DFT results

H-covered GaN(0001), reaction GaH(g) + H* → GaH2* (insertion in a surface bond) at a surface Ga atom, H on three top atoms in four, 1.05 nm² cell
functional: r2SCAN+rVV10
R(Ga-Ga) in the transition-state geometry, new bond: 2.67 Å
R(Ga-H) in the transition-state geometry, new bond: 1.56 Å
R(Ga-H) in the transition-state geometry, bond broken: 3.07 Å
lower limit of the transition-state imaginary frequency: 330 cm-1